Simulation summary

1. amorphous SiO2 with 4.1 OH per nm², reaction O-H* + Ru(EtCp)2 → O-Ru(EtCp)* + EtCpH (Ru(EtCp)2 = bis(ethylcyclopentadienyl)ruthenium) at a full inhibitor layer of octylphosphonic acid (bound by OctPO3H2 + OH* → PC8H18O3* + H2O; 4.1 per nm²), less one molecule per cell,, 1.45 nm² cell: r²SCAN+rVV10 (remark: not checked against measurements; from a constrained structure, not a true saddle; one patch of a glass that a learned potential made; the reference layer relaxed to a lower form; the slab has a lower form) ΔE$_{TS}$ (vs. separated reactants) 2.66 eV, ΔE‡ (from the adsorbed state) 3.39 eV
2. TiN(100) (clean surface), reaction [C6H6N]* + WOCl4 → Cl* + [C6H6N]WOCl3 at a full inhibitor layer of aniline (bound by aniline → C6H6N* + ½ H2; 4.5 per nm²), 1.78 nm² surface unit cell: r²SCAN+rVV10 (remark: not checked against measurements; from a constrained structure, not a true saddle; the top may be a constrained point on the way into the layer) ΔE$_{TS}$ (vs. separated reactants) 0.55 eV
3. amorphous HfO$_{2}$ surface with an OH density of 6.7 nm⁻², reaction O-H* + HfCpCl3 → O-Hf(C5H5)Cl2* + HCl (HfCpCl3 = trichloro(cyclopentadienyl)hafnium) at a full inhibitor layer of aniline (bound by aniline + OH* → C6H6N* + H2O; 4.2 per nm²), less one molecule per cell,, supercell area 1.19 nm², p$_{gas}$ = 10 Pa: transition-state theory on HSE06-D3(BJ)//r²SCAN+rVV10 (remark: not checked against measurements; from a constrained structure, not a true saddle; one patch of a glass that a learned potential made; the true top may be higher; with estimated vibrations) log10 of the rate constant from the adsorbed state in s⁻¹ at 250 °C 0.9
4. bare Cu(110), bis(ethylcyclopentadienyl)ruthenium adsorbed on a full inhibitor layer of (dimethylamino)trimethylsilane (bound by SiMe3(NMe2) → SiC5H14N* + ½ H2; 1.9 per nm²), less one molecule per cell,, 1.08 nm² cell: rev-vdW-DF2//r²SCAN+rVV10 (remark: not checked against measurements) non-dissociative adsorption energy (negative if bound) -1.07 eV
5. amorphous Al$_{2}$O$_{3}$ surface with an OH density of 7.2 nm⁻², Mo(CO)6 adsorbed on a full inhibitor layer of octylphosphonic acid (bound by OctPO3H2 → OctPO3H2*; 4.5 per nm²), 1.11 nm² surface unit cell: transition-state theory on HSE06-D3(BJ)//r²SCAN+rVV10 (remark: not checked against measurements; one patch of a glass that a learned potential made; the reference layer relaxed to a lower form; the slab has a lower form; with estimated vibrations) k$_{B}$ T² d ln k$_{des}$/dT for molecular desorption at 250 °C 0.43 eV, log10 of the molecular desorption rate constant in s⁻¹ at 150 °C 11.3, log10 of the molecular desorption rate constant in s⁻¹ at 250 °C 12.3, log10 of the molecular desorption rate constant in s⁻¹ at 350 °C 13.0
6. bare Ru(0001), reaction Ru(tmm)(CO)3 → Ru(tmm)(CO)3* (between the inhibitors; Ru(tmm)(CO)3 = tricarbonyl(trimethylenemethane)ruthenium) at a full inhibitor layer of butylamine (bound by BuNH2 → C4H10N* + ½ H2; 2.5 per nm²), 1.57 nm² cell: optB88-vdW//r²SCAN+rVV10 (remark: not checked against measurements; the inhibitors move aside, over an unknown barrier) ΔE, separated reactants → adsorbed products -2.25 eV
7. clean (110) facet of W, reaction C2H5S* → C2H4 + SH* at a full inhibitor layer of diethyl disulfide (bound by Et2S2 → 2 C2H5S*; 2.7 per nm²), 1.48 nm² surface unit cell: transition-state theory on r²SCAN+rVV10 (remark: this method missed its lab check on layers' densities and losses; the loss may only thin the layer; the product isn't quite the equation's; with estimated vibrations) log10 of net reaction events per site per second at 150 °C, disregarding competing reactions -12.8, log10 of net reaction events per site per second at 250 °C, disregarding competing reactions -7.9, log10 of net reaction events per site per second at 350 °C, disregarding competing reactions -4.6, log10 of net reaction events per site per second at 450 °C, disregarding competing reactions -2.2
8. hydroxylated m-ZrO$_{2}$($\bar{1}$11) with 4.5 × 10¹⁴ bridging OH/cm², reaction Zr(NMe2)4 → Zr(NMe2)4* (between the inhibitors; Zr(NMe2)4 = tetrakis(dimethylamido)zirconium) at a full inhibitor layer of butanethiol (bound by BuSH + OH* → C4H9S* + H2O; 3.0 per nm²), less one molecule per cell,, supercell area 1.33 nm², p$_{gas}$ = 10 Pa: transition-state theory on r²SCAN+rVV10 (remark: not checked against measurements; a lower path may exist; from a constrained structure, not a true saddle; the top may be a constrained point on the way into the layer; with estimated vibrations) log10 A (s⁻¹), reaction from the adsorbed state, 250 °C 13.5, log10 of the rate constant from the adsorbed state in s⁻¹ at 250 °C 5.9
9. amorphous Si$_{3}$N$_{4}$, surface groups: 4.3 NH$_{2}$/nm² + 4.3 NH/nm², reaction [C6H5O]* + MoCl5 → Cl* + [C6H5O]MoCl4 at a full inhibitor layer of phenol (bound by phenol → C6H5O* + H*; 1.7 per nm²), less one molecule per cell,, 1.16 nm² surface unit cell: HSE06-D3(BJ)//r²SCAN+rVV10 (remark: not checked against measurements; its edge-sharing tetrahedra may be unusually reactive; one patch of a glass that a learned potential made; the slab has a lower form) ΔE, separated reactants → adsorbed products -1.06 eV, E(separated products) − E(separated reactants) -0.03 eV
10. clean (110) facet of Mo, reaction C5H13O2Si* + H2 → C5H14O2Si + H* at a full inhibitor layer of trimethoxy(propyl)silane (bound by Si(nPr)(OMe)3 → SiC5H13O2* + CH2O* + ½ H2; 2.0 per nm²), 1.54 nm² surface unit cell: RPBE//r²SCAN+rVV10 (remark: r2SCAN+rVV10 missed its lab check on layers' densities and losses) ΔE, separated reactants → adsorbed products -0.04 eV, E(separated products) − E(separated reactants) -1.12 eV, by-product desorption energy -1.08 eV